[r²SCAN+rVV10] amorphous SiO₂ with 4.1 OH/nm², bis(cyclopentadienyl)dimethylhafnium adsorbed on a full inhibitor layer of bis(dimethylamino)dimethylsilane (bound by SiMe2(NMe2)2 + H* → SiC4H12N* + C2H7N; 2.1 per nm²), less one molecule per cell,, 1.45 nm² surface unit cell (remark: one patch of a glass that a learned potential made; the reference layer relaxed to a lower form; the slab has a lower form): shortest distance from the molecule's H to the surface's O = 2.26 Å, z-position of the precursor Hf relative to the top heavy atom of the undisturbed layer = 0.4 Å, total Bader charge of the adsorbed molecule = 0.00 e